Computed values

G0W0 with the Wannier-Mott model (from r2SCAN) run on SrHfSeS2 [Pnma] (remark: with the binding by the Wannier-Mott model) finished: calculated optical bandgap at the G0W0/BSE level = 1.49 eV
r2SCAN meta-GGA run on tetragonal BaAuGe3 (barium gold germanide) [I4mm] finished: net magnetic moment μ = 0.00 Bohr magnetons per atom
GGA-PBEsol run on cubic intermetallic Li3Au4Sn [Im-3m] finished: volume per atom = 16.1 Å^3/atom
r2SCAN with independent particles and HSE06's gap, at long wavelengths run on trigonal Ca4AsCl5 [P-3m1] finished: zero-frequency birefringence at the independent-particle level = 0.008, static refractive index in the independent-particle approximation = 1.88
r2SCAN meta-GGA run on tetragonal Na2BaH3I [I4mm] finished: Eg^dir (r2SCAN starting bands) = 3.59 eV
GW (G₀W₀@r2SCAN) run on orthorhombic YPS [Pnma] finished: calculated energy gap = 0.95 eV
HSE06 hybrid DFT run on monoclinic CdGaPS [Cc] finished: calculated energy gap = 2.09 eV
anisotropic Eliashberg theory in PBEsol run on tetragonal Zr4PdP (zirconium palladium phosphide) [P4/mcc] finished: Tc obtained by solving the anisotropic Eliashberg equations = 1.4 K
GGA-PBE run on inverse Heusler Fe2RhGe finished: volume per atom = 12.9 Å^3/atom
r2SCAN meta-GGA run on ZrTaTe6 [P-1] finished: net magnetic moment μ = 0.00 Bohr magnetons per atom
HSE06 hybrid DFT run on KNa2BP2 [P21/c] finished: calculated energy gap = 2.97 eV
r2SCAN meta-GGA run on hexagonal CaTaN2 (calcium tantalum nitride) [P6_3/mmc] (remark: the magnetic order is undecided) finished: largest atom-resolved magnetic moment = 0.21 μB, μ0M = 0.14 T, absolute spin polarisation at the Fermi level = 33 %, energy of the lowest non-ferromagnetic order relative to the ferromagnetic state = 2.7 meV per magnetic atom
GGA-PBE run on tetragonal intermetallic MnPt2Zn [I4/mmm] finished: largest atom-resolved magnetic moment = 3.72 μB, μ0M = 0.00 T, absolute spin polarisation at the Fermi level = 0.0 %, energy of the lowest non-ferromagnetic order relative to the ferromagnetic state = -121 meV per magnetic atom
GGA-PBEsol run on Mo2PdAl2B2 [Cmmm] finished: formation enthalpy = -0.62 eV per atom
r2SCAN+rVV10 run on nantokite (CuCl) finished: net magnetic moment μ = 0.00 Bohr magnetons per atom
r2SCAN+rVV10 run on BaSbSe2I [P212121] finished: net magnetic moment μ = 0.00 Bohr magnetons per atom
r2SCAN meta-GGA run on tetragonal intermetallic ErCd2Ga2 [I4/mmm] finished: volume per atom = 20.7 Å^3/atom
isotropic Eliashberg theory in PBEsol run on hexagonal intermetallic Sc2ReOs3 [P6_3/mmc] finished: superconducting Tc within the isotropic approximation to Eliashberg theory = 11.4 K
HSE06 hybrid DFT run on monoclinic SrTi(PO4)2 [C2/c] finished: calculated energy gap = 4.54 eV; vs expt.: SrTi(PO4)2 (phase not stated): optical gap = 3.6 eV (UV absorption edge, UV-Vis absorption)
HSE06 hybrid DFT run on Pb2DyTaO6 [R3] (remark: 4f levels left out) finished: calculated minimum direct band gap = 4.06 eV
r2SCAN meta-GGA run on BaPd2Zn2 [I4/mmm] finished: mass per unit volume = 7.54 g/cm³, cohesive energy (E_coh) = 3.16 eV per atom, DOS at the Fermi level = 0.336 per eV per atom
r2SCAN+rVV10 run on monoclinic NaBeF3 (sodium beryllium fluoride) [C2/c] finished: net magnetic moment μ = 0.00 Bohr magnetons per atom
GGA-PBEsol run on trigonal Nb2SeS3 [P-3m1] finished: net magnetic moment μ = 0.00 Bohr magnetons per atom
r2SCAN+rVV10, averaged at 300 K run on orthorhombic Sr3Sc2O5I2 [Cmmm] finished: mean hole effective mass mh* = 1.17 mₑ
r2SCAN meta-GGA run on LiGaF3 [P-31m] finished: calculated energy gap = 5.63 eV
r2SCAN meta-GGA run on monoclinic BS2 [Cm] finished: calculated Kane energy parameter of the lowest vertical band-to-band transition = 0.01 eV
r2SCAN meta-GGA run on C15 CaNi2 finished: spectrally averaged (700–1350 nm) volume-normalised absorption of a small nanosphere in water = 5.0 μm² per μm³, spectrally averaged (400–700 nm) volume-normalised absorption of a small nanosphere in water = 22.4 μm² per μm³
r2SCAN meta-GGA run on tetragonal ZrO2 (zirconium oxide) [P4_2/nmc] finished: mass per unit volume = 6.05 g/cm³, energy above the convex hull of competing phases = 27 meV per atom; vs expt.: density = 6.1 g/cm³ (tetragonal)
r2SCAN+rVV10 run on NaLiI3 [C2/m] finished: net magnetic moment μ = 0.00 Bohr magnetons per atom
r2SCAN meta-GGA run on tetragonal ScAgH (scandium silver hydride) [P4/nmm] finished: formation enthalpy = -0.50 eV per atom
r2SCAN meta-GGA run on tetragonal LiMnS2 (lithium manganese sulfide) [I4_1/amd] finished: largest atom-resolved magnetic moment = 3.78 μB, μ0M = 0.72 T, absolute spin polarisation at the Fermi level = 100 %, energy of the lowest non-ferromagnetic order relative to the ferromagnetic state = 9 meV per magnetic atom
r2SCAN+rVV10 with independent particles and r2SCAN+rVV10's gap, at long wavelengths run on orthorhombic HfSnTe4 (hafnium tin telluride) [Pmn2_1] finished: zero-frequency birefringence at the independent-particle level = 0.637, static refractive index in the independent-particle approximation = 3.56